| compound | symmetry | system | method | remark | result | measured |
|---|---|---|---|---|---|---|
| Ni6InGaN | F-43m | - | r²SCAN | - | ρ_calc 8.970 g/cm^3; mean NN distance 2.044 Å; a-axis lattice constant 7.416 Å; mean separation ⟨d⟩ between indium and its 12 closest neighbors 2.622 Å; mean separation ⟨d⟩ between gallium and its 12 closest neighbors 2.622 Å | - |
| Nb3ReSe8 | Cm | - | GGA-PBEsol | - | magnetic moment per atom 0.00 Bohr magnetons per atom | - |
| SrLa5Au6 | Cmmm | (100) facet, 7.9 Å thick film | HSE | - | calculated bandgap 0.00 eV | - |
| AlCu | P2_1/m | (010) facet, 8.0 Å thick film | HSE12 | - | calculated bandgap 0.00 eV | bulk AlCu (C2/m): band gap 0 eV (metallic, no gap) |
| Hf2Ir2CoNiGa2 | P-4m2 | - | GGA-PBEsol | - | calculated bandgap 0.00 eV | - |
| CaLaZnIn | F-43m | (110) facet, 10.7 Å thick film | r²SCAN+SOC | - | electron work function 3.33 eV | - |
| In3Al5N8 | Cm | Vac_In[0] (site 3 of 3), 48 atoms per supercell, pure elements as reference | r²SCAN+D3(BJ) | - | formation enthalpy 6.20 eV | - |
| Ti5VRh6 | Immm | - | r²SCAN | - | electronic density of states near the Fermi level (within about 0.4 eV) 0.701 states/eV per atom | - |
| La2Ni3Pd2Au2 | Fmm2 | - | MACE-MPA-0 (machine-learned potential) | doubtful: the cell and its end members may not have kept one structure | enthalpy of mixing ΔH_mix from the Fmmm end members La2Ni3Pd4 and La2Ni3Au4 -11.85 meV atom⁻¹ | - |
| TiNb3S8 | P-3m1 | - | r²SCAN+rVV10 | doubtful: it includes the strain energy of another functional's geometry | formation enthalpy -1.30 eV atom⁻¹ | - |
| IrPTe | P2_1/c | - | N12-SX | - | calculated minimum direct band gap 1.917 eV; direction-averaged hole mass mh (harmonic mean) 0.339 m₀ | - |
| PtPdAgAl | P4mm | Pd_Al[0], 32-atom simulation cell | HSE | - | electronic density of states near the Fermi level (within about 0.4 eV) 0.213 states/eV per atom | - |
| Ag2Cu4AsPS8 | Pm | - | GGA-PBEsol | - | direction-averaged hole mass mh (harmonic mean) 0.669 m₀; median optical transition energy 3.423 eV; enthalpy of mixing ΔH_mix from the Pmn21 end members AgCu2PS4 and AgCu2AsS4 2.009 meV atom⁻¹ | - |
| Ag2GeS3 | Cm | Mg_Ag, 1 out of 12 | r²SCAN+rVV10+SOC | doubtful: it includes the strain energy of another functional's geometry | ΔE_sub -1.91 eV | - |
| HfZr2Ti2N5 | I4mm | Ti_Zr[0] (site 2 of 2), 50-atom simulation cell | GGA-PBEsol | - | electronic density of states near the Fermi level (within about 0.4 eV) 0.397 states/eV per atom | - |
| AuCu2Zn | - | thin (100)-oriented layer, film thickness ~8 Å | HSE | - | electronic density of states near the Fermi level (within about 0.2 eV) 0.241 states/eV per atom | - |
| TaW4 | I4/m | (100) facet, 10.7 Å thick film | r²SCAN+SOC | doubtful: it includes the strain energy of another functional's geometry | E_surf 3.89 J/m² | - |
| DyFe4Cu3O12 | Im-3 | Re_Fe, 1 out of 8 | SCAN+rVV10 | - | electronic density of states near the Fermi level (within about 0.4 eV) 0.391 states/eV per atom; spin polarization ratio near the Fermi energy -22.01 %; largest on-site spin moment 4.896 μ_B | - |
| Cr4AuGaC2 | P-6m2 | Vac_Cr[0] (site 2 of 2), 32-atom simulation cell | r²SCAN | doubtful | spin polarization ratio near the Fermi energy 24.98 %; total magnetization of the cell 10.3 μ_B; largest on-site spin moment 2.128 μ_B | - |
| AuAg6Zn2 | C2/m | - | GGA-PBEsol | - | formation enthalpy -0.07 eV atom⁻¹ | - |
| WMo2Ru3 | P-6m2 | (11-20) facet, 5.5 Å thick film | HSE | - | calculated bandgap 0.00 eV | - |
| LaPt3Al2 | Cmcm | - | HSE | - | electronic density of states near the Fermi level (within about 0.4 eV) 0.387 states/eV per atom | - |
| Y3AsS2 | P-3m1 | (11-20) surface, 9.8 Å film | TASK | - | electron work function 2.14 eV | - |
| TiCu9 | C2/m | - | MACE-MPA-0 (machine-learned potential) | - | formation enthalpy -0.02 eV atom⁻¹ | - |
| post-perovskite MgGeO3 | - | Ti_Ge, 1 out of 6 | PBEsol+DMFT | - | highest long-lived on-site d-electron moment in the paramagnetic (PM) phase 0.000 μ_B; instantaneous d-shell moment (maximum over sites) 1.158 μ_B | - |
| VCr2AlB4 | Pmmm | Zr_V, 1 out of 4 | r²SCAN | - | a-axis lattice constant 2.962 Å; b lattice parameter 2.996 Å; unit-cell edge length c 8.108 Å; mean distance between the dopant and its 12 nearest neighbours 2.365 Å; relative change in volume per atom 3.243 % | - |
| V2Mo | - | thin (110)-oriented layer, ca. 11 Å thick, outermost vanadium exchanged for niobium | HSE12s | - | electron work function 4.87 eV | - |
| Hf3C2N | P-3m1 | - | rMS-RPBEl | - | electronic density of states near the Fermi level (within about 0.4 eV) 0.150 states/eV per atom | - |
| MgLa2Zn3Ga4 | C222 | Si_Ga (site 2 of 3), 1 out of 12 | HSE | - | ΔE_sub 0.38 eV | - |
| hexagonal close-packed Ru | - | substitutional vanadium, x_V = 6.25% | WC | - | electronic density of states near the Fermi level (within about 0.4 eV) 0.826 states/eV per atom | - |
| K2PuCl6 | C2/m | - | GGA-PBEsol | - | magnetic moment per atom 0.44 Bohr magnetons per atom | - |
| Cs2U2O7 | C2/m | Vac_O[0] (3-fold site), 33-atom simulation cell | r²SCAN | doubtful | total magnetization of the cell 2 μ_B | - |